Task: estimate the r2SCAN result for AuCTh3 (No. 63).
Answer: real part ε_1 of the complex permittivity for 633 nm light -9.8 and imaginary part of the relative permittivity at 633 nm 21

Q: What does r2SCAN give for Al4Au3Ca2Ni (No. 115)?
A: The Ni NQCC (absolute value) is 1.45 MHz and the highest zero-field quadrupole resonance frequency of the Ni nuclei is 0.723 MHz.